[r2SCAN] Cu2As (copper arsenide) in P4/nmm (remark: not checked against measurements): share of the projected density of states at the Fermi level (Cu s orbitals) = 4 %, share of the projected density of states at the Fermi level (Cu p orbitals) = 6 %, share of the projected density of states at the Fermi level (Cu d orbitals) = 33 %, share of the projected density of states at the Fermi level (As s orbitals) = 3 %, share of the projected density of states at the Fermi level (As p orbitals) = 54 %
[HSE06 on r²SCAN geometries] amorphous In-Zn oxide (In:Zn = 1:5), Zn atom (bonded to 4 O at 1.91 to 2.01 Å) (the higher in coupling of 2 such), defect-free, quenched sample 2 (remark: such values missed their lab check; a learned potential made the glass): quadrupole coupling C_Q of ⁶⁷Zn = 15.5 MHz
[HSE06] zinc-blende GaAs in F-43m, defect pair of N on the As site and an As vacancy, most favourable atomic arrangement for each defect charge: change in formation energy at a hydrostatic volume change of -1.5% (charge +3, Fermi level at the valence band top) = -34 meV, change in formation energy at a hydrostatic volume change of +1.5% (charge +3, Fermi level at the valence band top) = 26 meV, change in formation energy at +2% biaxial strain in the (001) plane in the most favourable orientation (charge +3, Fermi level at the valence band top) = 323 meV, change in formation energy at +1% strain under uniaxial stress along [110] in the most favourable orientation (charge +3, Fermi level at the valence band top) = 58 meV
[PBEsol] cluster of 5 Ir atoms on Ir(111), lowest total energy among the structures sampled, no cluster-surface reaction (remark: the same calculation in r2SCAN+rVV10 missed its lab check; a larger cell may hold a lower, longer shape): energy to detach one atom as an isolated adatom = 1.66 eV
[transition-state theory on HSE06-D3(BJ)//r²SCAN+rVV10] Si(001)-(2×1):Br surface, apart from the reacting sites, reaction GeH4(g) → GeH3* + H* (dissociative adsorption) at the two atoms of one dimer (bare Si and bare Si), 2.36 nm² surface cell (remark: r2SCAN+rVV10 missed its lab check on barriers): log10 of the rate constant of crossing the barrier in s⁻¹ (from the adsorbed state, 400 °C) = 10.7, log10 of the rate constant of crossing the barrier in s⁻¹ (from the adsorbed state, 600 °C) = 11.1, log10 of the rate constant of crossing the barrier in s⁻¹ (from the adsorbed state, 800 °C) = 11.3, log10 of the rate constant of crossing the barrier in s⁻¹ (from the adsorbed state, 1000 °C) = 11.5
[HSE06-D3(BJ)//r²SCAN+rVV10] amorphous SiO2 with a methylated surface, used as a model of SiOCH, having 2.8 Si-CH3 and 1.4 OH per square nanometer, reaction O-H* + Ru(tmm)(CO)3 → O-Ru(CO)3(tmm·H)* (Ru(tmm)(CO)3 = tricarbonyl(trimethylenemethane)ruthenium) at a full inhibitor layer of benzoic acid (bound by PhCOOH + OH* → C7H5O2* + H2O; 0.7 per nm²), 1.45 nm² supercell (remark: not checked against measurements; one patch of a glass that a learned potential made; the slab may have a lower form): transition-state energy (relative to the separated reactants) = 1.33 eV, activation barrier (from the adsorbed state) = 2.01 eV, shift of the transition-state energy by the inhibitor (inhibited less uninhibited surface, each at its best site) = 0.89 eV, reaction energy (from the separated reactants to the adsorbed products) = 0.42 eV
[harmonic transition-state theory on r²SCAN+rVV10//rev-vdW-DF2] the reaction MoI3* → MoI2* + I* on Mo(321) (remark: the same calculation in rev-vdW-DF2 missed its lab check on barriers; a bond is so stretched that an adsorbate may be little more than its pieces): log10 of the forward rate constant in s⁻¹ (200 °C) = 11.4, log10 of the forward rate constant in s⁻¹ (300 °C) = 11.5, log10 of the forward rate constant in s⁻¹ (400 °C) = 11.6
[r²SCAN+rVV10] single Cu adatom at a B-type step on Cu(111) with Ru in every other edge site (remark: this method missed its lab check on barriers; the added element's arrangement is assumed): hopping barrier on the upper terrace = 0.050 eV, hopping barrier along the step's foot = 0.444 eV, barrier for descending the step by a hop, from its upper edge = 0.338 eV, Ehrlich-Schwoebel barrier by a hop (descent saddle less terrace saddle) = 0.159 eV, barrier for descending the step by exchange, from its upper edge = 0.008 eV, Ehrlich-Schwoebel barrier by exchange (descent saddle less terrace saddle) = -0.171 eV
[r²SCAN+rVV10 with HSE06 band edges] 2H-WSe2 in P6_3/mmc, Ru on the W site (remark: a charge may not be stable): highest stable charge = 2 e
[HSE06+rVV10 on r²SCAN+rVV10 geometries] one Y atom on unsupported monolayer h-BN with one missing N atom (remark: the same calculation in r2SCAN+rVV10 missed its lab check): binding energy (at its deepest site, against the free atom, positive if bound) = 2.44 eV, energy relative to an adatom on the pristine sheet (at its deepest site) = -1.92 eV
[RPBE] the N-terminated rock-salt TiN(111) / fcc Cu(111) junction, listed from the bottom up, matched at 9:13 surface cells, strained by up to 0.8%, each crystal's close-packed rows turned from the last one's by 14° (remark: the same calculation in r2SCAN missed its lab check; an idealized interface): work of adhesion (between the lower TiN and the upper Cu) = 0.97 J/m²
[r2SCAN] amorphous In-Ga-Zn oxide (In:Ga:Zn = 2:2:1), O atom (bonded to 3 Ga; 3.88 Å from the defect) at interstitial H (charge +1; as a hydroxyl; nearest metals Ga at 2.4 Å, Ga at 2.4 Å, In at 2.9 Å, In at 3.1 Å and Ga at 3.1 Å) (remark: such values missed their lab check; a learned potential made the glass): quadrupole coupling C_Q of ¹⁷O = 5.95 MHz, field-gradient asymmetry η = 0.43